Computed values

[r2SCAN meta-GGA] GaPt2ScSr (space group #119): density of states at the Fermi level with spin-orbit coupling = 0.52 per eV per atom
[r2SCAN meta-GGA] PtIrLaSi2 (space group #129): density of states at the Fermi level with spin-orbit coupling = 0.30 per eV per atom, cohesion energy calculated with SO coupling = 6.12 eV per atom